Calculated properties

monoclinic Cd4SSeTe2 in Pm, +3% biaxial strain in the (001) plane by DFT (PBEsol) -> a-axis lattice constant 7.416 Å, b-axis length 4.532 Å, length of lattice vector c 7.363 Å, crystallographic density Dx 5.475 g cm⁻³, mean nearest-neighbor separation 2.649 Å, smallest first-neighbour distance of tellurium 2.779 Å
tetragonal VWO5 in I4mm by DFT (PBEsol) -> min. optical phonon freq. at Γ (imag. as negative) -80.17 cm-1
In2Te3, 2D sheet by DFT (PBE) (remark: without LO-TO splitting) -> ω_max(Γ) 146 cm-1
orthorhombic InGaAsSb in Pmm2, +1.6% biaxial strain in the (100) plane by DFT (PBEsol) -> ΔE vs. the undeformed cell 4.802 meV per atom, half-trace of the in-plane stress tensor (compression negative) 1.713 GPa
monoclinic CdZnW2O8 in P2 by PET-OMat-S (machine-learned potential) -> average volume per atom 12.4 Å³ per atom
Cd2Al3GaS8 in C2, +1.5% biaxial strain in the (010) plane by DFT (PBEsol) -> ΔE vs. the undeformed cell 1.235 meV per atom, half-trace of the in-plane stress tensor (compression negative) 0.653 GPa
tetragonal Ca4SnAs in I4mm by WC (remark: doubtful: it includes the strain energy of another functional's geometry) -> formation energy from the elements -0.74 eV/atom
hexagonal HfTiN2 in P-6m2 by MACE-MPA-0 (machine-learned potential) -> average volume per atom 10.6 Å³ per atom